First-principles data

BaBiPd<sub>2</sub>Sn (space group P2<sub>1</sub>/m, monoclinic) by r2SCAN+rVV10 -> elastic constant (C11) 120 GPa, elastic constant (C12) 61.4 GPa, elastic constant (C13) 58.8 GPa, elastic constant (C22) 109 GPa, elastic constant (C23) 56.6 GPa, elastic constant (C33) 103 GPa
β-Mn-type Al<sub>2</sub>CMo<sub>3</sub> by DFT (r2SCAN) -> elastic constant (C11) 317 GPa, elastic constant (C12) 190 GPa, elastic constant (C44) 115 GPa
BaCaPt<sub>2</sub> (space group P-6m2, hexagonal) by DFT (r2SCAN) -> elastic constant (C11) 80.0 GPa, elastic constant (C12) 39.6 GPa, elastic constant (C13) 47.9 GPa, elastic constant (C33) 126 GPa, elastic constant (C44) 19.9 GPa
H<sub>2</sub>O<sub>3</sub>PTl (space group Pna2<sub>1</sub>, orthorhombic) by DFT (r2SCAN) -> elastic constant (C11) 25.6 GPa, elastic constant (C12) 8.1 GPa, elastic constant (C13) 8.9 GPa, elastic constant (C22) 24.1 GPa, elastic constant (C23) 9.2 GPa, elastic constant (C33) 16.1 GPa
NiTiS2 (space group Pnma) by DFT (r2SCAN) -> elastic constant (C11) 173 GPa, elastic constant (C12) 65.4 GPa, elastic constant (C13) 58.3 GPa, elastic constant (C22) 195 GPa, elastic constant (C23) 78.3 GPa, elastic constant (C33) 211 GPa
CuNpSe<sub>2</sub> (space group P2<sub>1</sub>/c, monoclinic) by DFT (r2SCAN) -> elastic constant (C44) 38.2 GPa, elastic constant (C55) 31.7 GPa, elastic constant (C66) 43.1 GPa, elastic constant (C15) 4.2 GPa, elastic constant (C25) -2.9 GPa, elastic constant (C35) -0.1 GPa
Ba2Mg2Sb2O (space group P63/mmc) by r2SCAN+rVV10 -> elastic constant (C11) 83.0 GPa, elastic constant (C12) 35.7 GPa, elastic constant (C13) 25.1 GPa, elastic constant (C33) 73.8 GPa, elastic constant (C44) 36.7 GPa
CuMo<sub>2</sub>Pd<sub>8</sub> (space group C2/m, monoclinic) by DFT (r2SCAN) -> elastic constant (C44) 113 GPa, elastic constant (C55) 54.7 GPa, elastic constant (C66) 106 GPa, elastic constant (C15) -14.9 GPa, elastic constant (C25) -2.5 GPa, elastic constant (C35) 11.9 GPa
Pd<sub>2</sub>Se<sub>3</sub> (space group R-3c, rhombohedral) by DFT (r2SCAN) -> elastic constant (C11) 144 GPa, elastic constant (C12) 87.4 GPa, elastic constant (C13) 86.7 GPa, elastic constant (C33) 110 GPa, elastic constant (C44) 26.5 GPa, elastic constant (C14) -0.8 GPa
BNdO<sub>3</sub> (space group P-1, triclinic) by DFT (r2SCAN) -> elastic constant (C24) -10.3 GPa, elastic constant (C25) -17.1 GPa, elastic constant (C26) -52.5 GPa, elastic constant (C34) -40.7 GPa, elastic constant (C35) -50.8 GPa, elastic constant (C36) -8.5 GPa
elpasolite ScKRb2F6 (space group Fm-3m, no. 225) by DFT (r2SCAN) -> elastic constant (C11) 89.8 GPa, elastic constant (C12) 14.3 GPa, elastic constant (C44) 8.6 GPa
ZrTi2Te6 (space group P-31m) by r2SCAN+rVV10 -> elastic constant (C11) 78.8 GPa, elastic constant (C12) 19.2 GPa, elastic constant (C13) 15.1 GPa, elastic constant (C33) 35.9 GPa, elastic constant (C44) 15.1 GPa, elastic constant (C15) 5.2 GPa
Ca3Rh2Zn4 (space group C2/m) by DFT (r2SCAN) -> elastic constant (C44) 21.6 GPa, elastic constant (C55) 20.2 GPa, elastic constant (C66) 33.8 GPa, elastic constant (C15) -3.4 GPa, elastic constant (C25) -6.2 GPa, elastic constant (C35) -9.2 GPa
CoNi8Cu2 (space group C2/m) by DFT (r2SCAN) -> elastic constant (C46) -1.7 GPa
RbLiHfS3 (space group Cmcm) by DFT (r2SCAN) -> elastic constant (C11) 105 GPa, elastic constant (C12) 15.3 GPa, elastic constant (C13) 19.5 GPa, elastic constant (C22) 47.0 GPa, elastic constant (C23) 16.0 GPa, elastic constant (C33) 131 GPa
(C<sub>2</sub>H<sub>5</sub>N<sub>4</sub>)(NO<sub>3</sub>) (space group Cc, monoclinic) by r2SCAN+rVV10 -> elastic constant (C46) 1.0 GPa
PdAlF6 (space group P-1) by DFT (r2SCAN) -> elastic constant (C11) 96.6 GPa, elastic constant (C12) -3.0 GPa, elastic constant (C13) 40.5 GPa, elastic constant (C22) 89.2 GPa, elastic constant (C23) 43.1 GPa, elastic constant (C33) 122 GPa
C<sub>22</sub>H<sub>20</sub>Mn<sub>2</sub>N<sub>4</sub>O<sub>12</sub>P<sub>2</sub> (space group P-1, triclinic) by r2SCAN+rVV10 -> elastic constant (C44) 10.4 GPa, elastic constant (C55) 4.7 GPa, elastic constant (C66) 13.4 GPa, elastic constant (C14) -0.2 GPa, elastic constant (C15) -0.8 GPa, elastic constant (C16) -4.4 GPa
C<sub>8</sub>H<sub>12</sub>Cu<sub>2</sub>O<sub>8</sub>P<sub>2</sub> (space group P2<sub>1</sub>/c, monoclinic) by r2SCAN+rVV10 -> elastic constant (C11) 77.8 GPa, elastic constant (C12) 14.0 GPa, elastic constant (C13) 12.5 GPa, elastic constant (C22) 65.0 GPa, elastic constant (C23) 26.8 GPa, elastic constant (C33) 52.6 GPa
C<sub>8</sub>H<sub>8</sub>N<sub>4</sub>S (space group P-1, triclinic) by r2SCAN+rVV10 -> elastic constant (C24) 1.0 GPa, elastic constant (C25) 1.8 GPa, elastic constant (C26) 2.8 GPa, elastic constant (C34) -3.3 GPa, elastic constant (C35) -9.2 GPa, elastic constant (C36) -0.9 GPa
Ba<sub>2</sub>OSe (space group Cmc2<sub>1</sub>, orthorhombic) by r2SCAN+rVV10 -> elastic constant (C44) 13.7 GPa, elastic constant (C55) 11.5 GPa, elastic constant (C66) 0.2 GPa
Ba<sub>2</sub>Cu<sub>3</sub>F<sub>14</sub>Mg (space group P-1, triclinic) by DFT (r2SCAN) -> elastic constant (C44) 29.9 GPa, elastic constant (C55) 28.4 GPa, elastic constant (C66) 17.0 GPa, elastic constant (C14) -2.4 GPa, elastic constant (C15) -0.4 GPa, elastic constant (C16) -6.1 GPa
pyrite-type PtP2 (space group Pa-3) by DFT (r2SCAN) -> elastic constant (C11) 436 GPa, elastic constant (C12) 69.5 GPa, elastic constant (C44) 107 GPa
Pd<sub>5</sub>Si<sub>2</sub> (space group C2/c, monoclinic) by DFT (r2SCAN) -> elastic constant (C44) 44.7 GPa, elastic constant (C55) 41.6 GPa, elastic constant (C66) 44.1 GPa, elastic constant (C15) 25.9 GPa, elastic constant (C25) 9.6 GPa, elastic constant (C35) 0.6 GPa
calcite-type BFeO<sub>3</sub> by r2SCAN+U -> elastic constant (C11) 408 GPa, elastic constant (C12) 147 GPa, elastic constant (C13) 115 GPa, elastic constant (C33) 252 GPa, elastic constant (C44) 90.1 GPa, elastic constant (C14) 25.8 GPa
BiCuSnTe<sub>3</sub> (space group P2<sub>1</sub>/m, monoclinic) by r2SCAN+rVV10 -> elastic constant (C11) 45.8 GPa, elastic constant (C12) 45.0 GPa, elastic constant (C13) 9.3 GPa, elastic constant (C22) 79.2 GPa, elastic constant (C23) 9.7 GPa, elastic constant (C33) 44.4 GPa
HgO<sub>4</sub>Re (space group P2<sub>1</sub>/c, monoclinic) by r2SCAN+rVV10 -> elastic constant (C44) 7.9 GPa, elastic constant (C55) 11.8 GPa, elastic constant (C66) 20.6 GPa, elastic constant (C15) 4.8 GPa, elastic constant (C25) 1.4 GPa, elastic constant (C35) 0.2 GPa
Ba3Ag2Si2 (space group C2/m) by DFT (r2SCAN) -> elastic constant (C44) 15.7 GPa, elastic constant (C55) 17.2 GPa, elastic constant (C66) 14.0 GPa, elastic constant (C15) 4.3 GPa, elastic constant (C25) 5.4 GPa, elastic constant (C35) 8.2 GPa
As<sub>2</sub>Ba<sub>2</sub>Bi (space group Cmmm, orthorhombic) by r2SCAN+rVV10 (remark: elastically unstable) -> elastic constant (C11) 72.3 GPa, elastic constant (C12) 27.8 GPa, elastic constant (C13) 28.8 GPa, elastic constant (C22) 77.8 GPa, elastic constant (C23) 30.1 GPa, elastic constant (C33) 63.1 GPa
BBaCaFO<sub>3</sub> (space group Cm, monoclinic) by DFT (r2SCAN) -> elastic constant (C44) 25.1 GPa, elastic constant (C55) 32.4 GPa, elastic constant (C66) 6.8 GPa, elastic constant (C15) -1.7 GPa, elastic constant (C25) -1.3 GPa, elastic constant (C35) 0.5 GPa
Co<sub>4</sub>Ga<sub>5</sub>Rh (space group P4/mmm, tetragonal) by DFT (r2SCAN) -> elastic constant (C11) 266 GPa, elastic constant (C12) 149 GPa, elastic constant (C13) 144 GPa, elastic constant (C33) 315 GPa, elastic constant (C44) 111 GPa, elastic constant (C66) 118 GPa
Mg2ZnAl (space group Amm2) by DFT (r2SCAN) -> elastic constant (C11) 123 GPa, elastic constant (C12) 35.0 GPa, elastic constant (C13) 36.5 GPa, elastic constant (C22) 63.9 GPa, elastic constant (C23) 46.4 GPa, elastic constant (C33) 100 GPa